Computed values

Crystal  Symmetry  System  Method  Result
cubic SnMoZr₆  Pm-3, #200  -  DFT-PBEsol  lowest optical-branch frequency at the BZ center (negative for an imaginary mode) -50.25 cm^-1
Hf2Mo2C3N  Pmmm  -  PET-OMAD-S (machine-learned potential)  bulk modulus B 267 GPa
Pb2AlNbO6  I4/m  -  DFT-HSE06  me* 0.58 mₑ
CrCuTe4  P2/m  +3% biaxial strain in the (100) plane, other dimensions held  DFT-HSE06  computed energy band gap 0.00 eV
triclinic VNbCuO₆  P1, #1  -  DFT-HSE06  computed energy band gap 3.68 eV
rhombohedral ordered Zn₀.₂₅Hg₀.₇₅Se₀.₂₅Te₀.₇₅  R3m, #160  -  MS-B86bl  V/N 32.2 Å³/atom
orthorhombic GaRhCo₅Mo  Pmmm, #47  -  DFT-PBEsol  formation energy per atom -0.11 eV per atom
monoclinic ordered CuAlSe₀.₅Te₁.₅  C2, #5  -  CAM-B3LYP  isotropic shear modulus μ (Hill approximation) 29.75 GPa; VRH Young's modulus 75.49 GPa; ν_VRH 0.269; longitudinal wave velocity of the polycrystalline aggregate 4.319 km/s; isotropic aggregate VS 2.429 km/s; θD^el 270.0 K